When the rubidium thallium indium chloride Rb2Tl3InCl6 in C2/m, monoclinic is calculated with r2SCAN+rVV10, the magnitude of the In quadrupole coupling constant is 14.9 MHz and the highest In NQR frequency is 2.47 MHz.